Simulation summary

substitutional Ga on an Hf site near the amorphous HfO2/amorphous InGa3Zn2O8 interface, layer: amorphous HfO2, distance from interface 1: 1.9 Å, bonded atoms: 6 O | r²SCAN (remark: one site in one model; a metastable level in HSE06; the same calculation in HSE06 missed its lab check) | transition level above valence band of amorphous InGa3Zn2O8 (0/-1) 0.80 eV
W on Ga's site near the interface of amorphous Al2O3 on amorphous InGa3Zn2O8, 6.4 Å into the amorphous InGa3Zn2O8 from interface 1 | HSE06 (remark: one site in one model; the glass itself may hold the carrier; includes a wider rearrangement of the stack; an unsure charge correction) | transition level above valence band of amorphous InGa3Zn2O8 (+3/+2) 2.66 eV